Calculated properties

CaAl₂O(BO₃)₂ (space group #167), substitutional La on the Ca site by r²SCAN with HSE06 band edges → unpaired-spin count for q = +1 0.00, unpaired-spin count for q = 0 1, unpaired-spin count for q = -1 0.00
BeGeP₂ (space group #122), Ge vacancy by r²SCAN with HSE06 band edges (remark: further charges may be stable) → unpaired-spin count for q = +2 0.00, unpaired-spin count for q = +1 1, unpaired-spin count for q = 0 0.00